{"formula": "Nb2 Ta3 V1", "sg": "No. 166", "xc": "GGA-PBEsol", "mean density of states in a window of roughly ±0.4 eV centred on EF [states/eV per atom]": 1.157, "modulus of rigidity (Hill average) [GPa]": 53.78, "Hill-averaged Young's modulus [GPa]": 147.8, "largest normal-mode wavenumber at the simulation cell's Brillouin-zone center [1/cm]": 327.6, "energy relative to the composition-weighted average of NbV2 and NbTa2 in their Fd-3m forms [meV/atom]": 3.559, "Poisson's ratio from the Hill-averaged bulk and shear moduli": 0.374}
{"formula": "SrMgAuSi2", "sg": "F222", "xc": "GGA-PBEsol", "mean density of states in a window of roughly ±0.4 eV centred on EF [states/eV per atom]": 0.234}
{"formula": "Ge1 Mg4 Mn4 Si3", "sg": "No. 107", "case": "+0.5% uniaxial strain parallel to [110]", "xc": "HISS", "remark": "not the ground state", "mean density of states in a window of roughly ±0.4 eV centred on EF [states/eV per atom]": 0.235, "spin polarisation of the electronic states near the Fermi level [%]": -16.80, "largest local spin magnetic moment μ_spin [μ_B]": 4.352}
{"formula": "Bi4 Pd1 Rh1", "sg": "No. 10", "xc": "WC", "mean density of states in a window of roughly ±0.4 eV centred on EF [states/eV per atom]": 0.325}
{"formula": "N3 Nb2 Zr1", "sg": "No. 155", "xc": "optB88-vdW", "mean density of states in a window of roughly ±0.4 eV centred on EF [states/eV per atom]": 0.346}
{"formula": "Ba2Ni2Pt", "sg": "P-3m1", "xc": "HISS", "mean density of states in a window of roughly ±0.4 eV centred on EF [states/eV per atom]": 0.566, "largest normal-mode wavenumber at the simulation cell's Brillouin-zone center [1/cm]": 194.8, "energy relative to the composition-weighted average of Ba2Ni3 and Ba2Pt3 in their P-3m1 forms [meV/atom]": -84.43}
{"formula": "Ge2 In1 La1", "sg": "No. 164", "xc": "LDA", "mean density of states in a window of roughly ±0.4 eV centred on EF [states/eV per atom]": 0.370}
{"formula": "Hf2 Pt1 Se8 Sn1", "sg": "No. 10", "case": "-2.4% uniaxial strain parallel to [100]", "xc": "SCAN+rVV10", "mean density of states in a window of roughly ±0.4 eV centred on EF [states/eV per atom]": 0.198}
{"formula": "C1 N5 Zr6", "sg": "No. 164", "case": "in the unit cell of Ti6CN5", "xc": "r2SCAN+SOC", "mean density of states in a window of roughly ±0.4 eV centred on EF [states/eV per atom]": 0.236}
{"formula": "Al2 Cr1 N1 Sc1", "sg": "No. 123", "xc": "HSE", "remark": "doubtful: it relaxed to a cell whose proportions differ from the given one's by over 8%", "mean density of states in a window of roughly ±0.4 eV centred on EF [states/eV per atom]": 0.378, "spin polarisation of the electronic states near the Fermi level [%]": 12.10, "largest normal-mode wavenumber at the simulation cell's Brillouin-zone center [1/cm]": 485.1, "largest local spin magnetic moment μ_spin [μ_B]": 3.171}
{"formula": "B4 Fe1 Mn3", "sg": "No. 6", "xc": "HSE", "mean density of states in a window of roughly ±0.4 eV centred on EF [states/eV per atom]": 0.250, "spin polarisation of the electronic states near the Fermi level [%]": -14.44, "largest local spin magnetic moment μ_spin [μ_B]": 3.268}
{"formula": "Cr2 V3 W7", "sg": "No. 71", "case": "under biaxial strain of +3.6% in the (100) plane", "xc": "GGA-PBEsol", "mean density of states in a window of roughly ±0.4 eV centred on EF [states/eV per atom]": 0.559, "E_strain [meV/atom]": 46.12, "average of the two in-plane principal stresses (tension taken as positive) [GPa]": 13.31}